Computed values

Si(100)-p(2×2) (clean, buckled dimers), Si atom (in C4H12NSi; bonded to 2 H and N, and to Si of the surface) of reacted SiH2(NEt2)2 (split into C4H12NSi (on Si) and C4H10N (on Si)), at a coverage of 0.42/nm²
functional: PBEsol ΔSCF on r2SCAN+rVV10 geometries
remark: its lab check passed, but had no case like this; other products may be lower
Si 2p3/2 BE (vs. E_vac of the adsorbate-free surface, one-point calibration to experiment): 106.05 eV
Si 2p3/2 core-level shift with respect to the substrate line: 1.71 eV

(0001) face of beta-Si3N4 bearing 6.0 NH2 and 6.0 NH species per square nanometre, Si atom (in Cl4H3N2Si2; bonded to 3 Cl and Si) of the adsorbed product of the step N-Si(SiCl3)Cl2* + N2H4 → N-Si(SiCl3)Cl(NHNH2)* + HCl (earlier: Si2Cl6 binds at N-H and loses Cl as HCl; SiCl3 = trichlorosilyl), at a coverage of 0.67/nm²
functional: r2SCAN ΔSCF on r2SCAN+rVV10 geometries
remark: its lab check passed, but had no case like this; the product may have lower forms
Si 2p3/2 BE (vs. E_vac of the adsorbate-free surface, one-point calibration to experiment): 107.25 eV
Si 2p3/2 core-level shift with respect to the substrate line: 2.58 eV
initial-state contribution to the Si 2p3/2 core-level shift relative to the substrate peak: 2.49 eV
final-state (screening) contribution to the Si 2p3/2 binding energy shift from the substrate line: 0.09 eV

bare Si0.5Ge0.5(100) slab with surface dimers buckled in a p(2 × 2) pattern, Si atom (in SiH3; bonded to 3 H, and to Si of the surface) of reacted Si2H6 (split into SiH3 (on Si) and SiH3 (on Ge)), at a coverage of 0.82/nm²
functional: r2SCAN ΔSCF on r2SCAN+rVV10 geometries
remark: its lab check passed, but had no case like this; one random arrangement of the alloy; other products may be lower
Si 2p3/2 BE (vs. E_vac of the adsorbate-free surface, one-point calibration to experiment): 104.80 eV
Si 2p3/2 core-level shift with respect to the substrate line: 0.59 eV
initial-state contribution to the Si 2p3/2 core-level shift relative to the substrate peak: -0.61 eV
final-state (screening) contribution to the Si 2p3/2 binding energy shift from the substrate line: 1.20 eV

HfO2(001) (monoclinic, clean surface), Si atom (bonded to 3 H and Si, and to O and Hf of the surface) of intact adsorbed Si2H6, at a coverage of 0.95/nm²
functional: HSE06 ΔSCF on r2SCAN+rVV10 geometries
remark: its lab check passed, but had no case like this; the surface is metastable, as it has a lower form; at best metastable, as a reacted form is lower; a bond of the surface opens
Si 2p3/2 BE (vs. E_vac of the adsorbate-free surface, one-point calibration to experiment): 107.04 eV